Calculated properties

compound, symmetry, system, theory, volume [A^3/atom]
AgCu4CoSn2, Pmm2, +2% biaxial strain in the (010) plane, optPBE-vdW, 16
MoRu3, "Pmm2, No. 25", +1% uniaxial strain parallel to [010], PET-OMat-S (machine-learned potential), 14
C2H4Bi4, "Cc, No. 9", -, PBEsol+D3, 20
CLaOs2Zn2, "P4/mmm, No. 123", -, HSE06, 16